{"compound": "BaNi2Ir", "space_group": "R-3m", "method": "r2SCAN meta-GGA", "g(EF) [per eV per atom]": 1.25}
{"compound": "LaAg2In", "space_group": "#225", "method": "r2SCAN meta-GGA", "g(EF) [per eV per atom]": 0.36}
{"compound": "TaCoRu2", "space_group": "#123", "method": "r2SCAN meta-GGA", "g(EF) [per eV per atom]": 0.92}
{"compound": "Sc4Au3Al", "space_group": "#166", "method": "r2SCAN meta-GGA", "g(EF) [per eV per atom]": 0.56}
{"compound": "La4RhAu3", "space_group": "#25", "method": "r2SCAN meta-GGA", "g(EF) [per eV per atom]": 0.70}
{"compound": "CaZn2Si2", "space_group": "#139", "method": "r2SCAN meta-GGA", "g(EF) [per eV per atom]": 0.15}
{"compound": "YMgPdCu", "space_group": "#216", "method": "r2SCAN meta-GGA", "g(EF) [per eV per atom]": 0.62}
{"compound": "Na5Ce3Te8", "space_group": "#166", "method": "r2SCAN+rVV10", "g(EF) [per eV per atom]": 0.70}
{"compound": "LaScMg2", "space_group": "#123", "method": "r2SCAN meta-GGA", "g(EF) [per eV per atom]": 0.97}
{"compound": "Ca8IrSn2", "space_group": "#12", "method": "r2SCAN meta-GGA", "g(EF) [per eV per atom]": 0.47}
{"compound": "Mg3Rh2In7", "space_group": "#15", "method": "r2SCAN meta-GGA", "g(EF) [per eV per atom]": 0.32}
{"compound": "ordered LaGa1.5Al1.5", "space_group": "#6", "method": "r2SCAN meta-GGA", "g(EF) [per eV per atom]": 0.30}
{"compound": "ScMg2Zn", "space_group": "Cmcm", "method": "r2SCAN meta-GGA", "g(EF) [per eV per atom]": 0.56}
{"compound": "CaAgAl6", "space_group": "#123", "method": "r2SCAN meta-GGA", "g(EF) [per eV per atom]": 0.17}
{"compound": "V4MnRu", "space_group": "#65", "method": "r2SCAN meta-GGA", "g(EF) [per eV per atom]": 0.61}
{"compound": "MgCoGe2", "space_group": "Cmcm", "method": "r2SCAN meta-GGA", "g(EF) [per eV per atom]": 0.33}
{"compound": "Sr6Sb2ON", "space_group": "#225", "method": "r2SCAN+rVV10", "g(EF) [per eV per atom]": 0.22}
{"compound": "Sr2Ga7Si", "space_group": "#115", "method": "r2SCAN meta-GGA", "g(EF) [per eV per atom]": 0.20}
{"compound": "Ca6Pt5Ag", "space_group": "#65", "method": "r2SCAN meta-GGA", "g(EF) [per eV per atom]": 0.17}
{"compound": "La3Rh2Al9", "space_group": "#71", "method": "r2SCAN meta-GGA", "g(EF) [per eV per atom]": 0.40}
{"compound": "Y4N3", "space_group": "#221", "method": "r2SCAN meta-GGA", "g(EF) [per eV per atom]": 0.36}
{"compound": "Ti3Al4C6", "space_group": "#166", "method": "r2SCAN meta-GGA", "g(EF) [per eV per atom]": 0.16}
{"compound": "ZrMoSi", "space_group": "#62", "method": "r2SCAN meta-GGA", "g(EF) [per eV per atom]": 0.42}
{"compound": "Ru2MnGa", "space_group": "P4/mmm", "method": "r2SCAN meta-GGA", "g(EF) [per eV per atom]": 0.50}
{"compound": "HfZr2Bi", "space_group": "I-4", "method": "r2SCAN meta-GGA", "g(EF) [per eV per atom]": 0.55}
{"compound": "Ni2Pd13", "space_group": "#2", "method": "r2SCAN meta-GGA", "g(EF) [per eV per atom]": 1.05}
{"compound": "Pr2Co6Al19", "space_group": "#12", "method": "r2SCAN meta-GGA", "g(EF) [per eV per atom]": 0.26}
{"compound": "Ni12GaSn3", "space_group": "#123", "method": "r2SCAN meta-GGA", "g(EF) [per eV per atom]": 0.51}
{"compound": "GdCu2Sn2", "space_group": "#129", "method": "r2SCAN meta-GGA", "g(EF) [per eV per atom]": 0.30}
{"compound": "Sc4PdAl", "space_group": "#216", "method": "r2SCAN meta-GGA", "g(EF) [per eV per atom]": 0.84}
{"compound": "Ba2IrGa3", "space_group": "#194", "method": "r2SCAN meta-GGA", "g(EF) [per eV per atom]": 0.62}
{"compound": "Cr5CoRh6", "space_group": "Immm", "method": "r2SCAN meta-GGA", "g(EF) [per eV per atom]": 0.87}